DFT results

When MoCrW$_{2}$O$_{12}$ [Imm2] is calculated with r2SCAN, the mean distance from Cr to its 5 nearest neighbours is 1.780 Å.